Calculated properties

crystal, symmetry, case, method, remark, result
Cr5Li13O18, #8, -, r2SCAN+U+rVV10, the magnetic order is undecided, maximum on-site magnetic moment 1.51 Bohr magnetons; magnetization 0.22 T; energetic preference for ferromagnetism over the lowest-lying alternative ordering 0.0 meV per magnetic atom
Sc4Rh7Ge6, Im-3m, -, DFT (PBE), -, atomic volume 16.1 A^3/atom
lithium barium fluoride, #221, -, PBE0, -, atomic volume 12.7 A^3/atom
Ni4YB4, #137, -, r2SCAN meta-GGA, -, mass density 6.91 g/cc; cohesive energy E_c 5.73 eV atom⁻¹; density of states at the Fermi energy 0.603 per eV per atom
Sn4Rh, #51, -, r2SCAN meta-GGA, -, atomic volume 24.4 A^3/atom
Au5Tl4Te4, #12, -, DFT (PBEsol), -, magnetic moment 0.00 μ_B/atom
PdMnTl2Cl6, #127, -, r2SCAN+U, -, maximum on-site magnetic moment 4.43 Bohr magnetons; magnetization 0.00 T; energetic preference for ferromagnetism over the lowest-lying alternative ordering -85 meV per magnetic atom
Sr2KCsCl6, #71, -, r2SCAN+rVV10, -, formation energy per atom -2.66 eV atom⁻¹
ThTlF5, #2, -, DD-r2SCANH with spin-orbit coupling, -, lowest direct band-to-band transition energy minus band gap in DD-r2SCANH 0.07 eV
ScAuO2, #166, -, "a learned potential, quasi-harmonic to first order, on a structure that the potential relaxed and DFT didn't", -, thermal expansion coefficient along the c axis at 300 K from a machine-learned potential 0.1 ppm/K
In2CdZr4, #65, -, r2SCAN meta-GGA, -, mass density 7.64 g/cc; E_hull (compound itself excluded from the hull) 10 meV per atom; cohesive energy E_c 4.40 eV atom⁻¹; density of states at the Fermi energy 0.61 per eV per atom
Hf2EuRbO6, #162, -, r2SCAN meta-GGA, the magnetic order is undecided, magnetic moment 0.60 μ_B/atom
TiNi2Li2O5, #15, -, r2SCAN+U, -, maximum on-site magnetic moment 1.67 Bohr magnetons; magnetization 0.00 T; energetic preference for ferromagnetism over the lowest-lying alternative ordering -22 meV per magnetic atom
IrHfSi, #189, compare: structure, RPBE against the same structure, -, RPBE energy above the lower-energy polymorph in the attempt's report 32 meV per atom
YAsTe, #62, -, DFT (PBE), -, calculated energy gap 0.26 eV
L21 Co2ScGe, -, -, r2SCAN meta-GGA, -, maximum on-site magnetic moment 1.15 Bohr magnetons; magnetization 0.00 T; abs(P(E_F)) 0.0 %; energetic preference for ferromagnetism over the lowest-lying alternative ordering -31 meV per magnetic atom